Calculated properties

crystal	symmetry	case	functional	remark	result
β-Si3N4	P63/m	Si on N's site next to Si on N's site, charge +1, spin 1/2, on the N site with 3 Si at a mean 1.73 Å and the N site with 3 Si at a mean 1.73 Å, about C3 symmetry, nucleus: N with 3 Si at 1.71 to 1.72 Å, 3.14 Å from the atom with the most spin, mean of 3 alike	PBEsol on HSE06 geometries	this charge is never the stable one	a_iso(¹⁴N) -0.45 MHz; ¹⁴N anisotropic hyperfine constant b (A∥ = a + 2b) 0.33 MHz; e²Qq/h (¹⁴N) -1.74 MHz; net unpaired spin inside the atomic Voronoi polyhedron 0.004 electrons
wurtzite gallium mononitride	P63mc	Ca substituting for Ga complexed with Zn substituting for Ga, charge -1, spin 1/2, about Cs symmetry, nucleus: N with 2 Ga at 1.92 Å, 1 Zn at 2.03 Å and 1 Ca at 2.23 Å, with the most spin	DFT-HSE06	-	a_iso(¹⁴N) 28.1 MHz; ¹⁴N anisotropic hyperfine constant b (A∥ = a + 2b) 36.1 MHz; e²Qq/h (¹⁴N) 4.26 MHz; η_Q 0.30; net unpaired spin inside the atomic Voronoi polyhedron 0.770 electrons; local s-channel spin population (PAW-sphere projection) 0.020 electrons
wurtzite aluminium nitride	-	Hf substituting for Al complexed with Ti substituting for Al, charge -1, spin 3/2, about C1 symmetry, nucleus: N with 2 Al at 1.80 to 1.82 Å, 1 Hf at 2.02 Å and 1 Ti at 2.07 Å, 2.07 Å from the atom with the most spin	r2SCAN on HSE06 geometries	the ground state is unsure; in a test radical the isotropic part was over 25% off the all-electron value	a_iso(¹⁴N) 0.14 MHz; ¹⁴N anisotropic hyperfine constant b (A∥ = a + 2b) -0.83 MHz
c-boron nitride	-	Zn substituting for B, charge +1, spin 1, about C3v symmetry, nucleus: N with 3 B at 1.52 to 1.54 Å and 1 Zn at 1.83 Å, with the most spin, mean of 3 alike	DFT-HSE06	-	a_iso(¹⁴N) 6.01 MHz; ¹⁴N anisotropic hyperfine constant b (A∥ = a + 2b) 8.28 MHz; e²Qq/h (¹⁴N) 1.14 MHz; η_Q 0.39; net unpaired spin inside the atomic Voronoi polyhedron 0.301 electrons; local s-channel spin population (PAW-sphere projection) 0.009 electrons
α-aluminum(III) oxide	R-3c	N substituting for O complexed with Cu in an interstitial position, charge +3, spin 3/2, about C1 symmetry, nucleus: N with 1 Cu at 1.93 Å and 4 Al at 1.96 to 2.27 Å, part of the defect and with the most spin	DFT-HSE06	-	a_iso(¹⁴N) 9.99 MHz; ¹⁴N anisotropic hyperfine constant b (A∥ = a + 2b) -9.34 MHz; net unpaired spin inside the atomic Voronoi polyhedron 1.061 electrons; local s-channel spin population (PAW-sphere projection) 0.025 electrons; PAW-sphere p spin population of the atom 0.746 electrons
zincblende gallium monophosphide	F-43m	N substituting for P complexed with Si substituting for Ga, charge 0, spin 1/2, about Cs symmetry, nucleus: N with 1 Si at 1.83 Å and 3 Ga at 2.12 to 2.14 Å, part of the defect, 1.83 Å from the atom with the most spin	PBEsol on HSE06 geometries	probably depends on the cell's size	a_iso(¹⁴N) 177 MHz; ¹⁴N anisotropic hyperfine constant b (A∥ = a + 2b) 0.19 MHz; e²Qq/h (¹⁴N) 0.47 MHz; net unpaired spin inside the atomic Voronoi polyhedron 0.081 electrons
sinoite (disilicon dinitride oxide)	-	Ni substituting for Si, charge -2, spin 1, about C1 symmetry, nucleus: N with 2 Si at 1.65 Å and 1 Ni at 1.95 Å, 1.95 Å from the atom with the most spin, mean of 2 alike	r2SCAN on HSE06 geometries	in a test radical the isotropic part was over 25% off the all-electron value	a_iso(¹⁴N) 12.9 MHz; ¹⁴N anisotropic hyperfine constant b (A∥ = a + 2b) 1.93 MHz